Computed values

At the HSE03 level, a freestanding sheet of GeSSe (double layer, interlayer rotation 180°, Se–Se eclipsed across the interface) shows a computed smallest direct gap of 1.058 eV. According to DFT-LDA, a freestanding sheet of Bi₂Se₃ (double layer, interlayer rotation 180°, Se–Se eclipsed across the interface) has a computed smallest direct gap of 0.704 eV.